Computed values

H interstitial in amorphous In-Mg-O (In:Mg = 5:1) (S5 (145-atom structural model)) was studied in r2SCAN (remark: a learned potential made the glass; the activation energy is too high, to judge by measurements on In-Ga-Zn oxides), where its activation energy for long-range migration out of the deepest trap site, charge +1 equals 0.94 eV.